{"formula": "Lu₂Cu₂Co₂AsP₃", "sg": "C2", "xc": "r2SCAN", "average bond length from P to its 5 closest atoms [Å]": 2.268, "average bond length from As to its 5 closest atoms [Å]": 2.383}